DFT results

formula & space group & system & theory & result \\
\hline
Rh2PdZn3 & P4/mmm & (101) surface, 11.3 Å film & PBEsol & density of states N(E) averaged over approximately E$_F$ ± 0.2 eV 0.562 states/eV per atom \\
Co$_3$Ni$_3$GeSi$_5$ & Pmm2 & - & revTPSS & density of states N(E) averaged over approximately E$_F$ ± 0.4 eV 0.369 states/eV per atom; spin polarisation near the Fermi level -26.58 %; highest spin moment of any atom 0.540 μB \\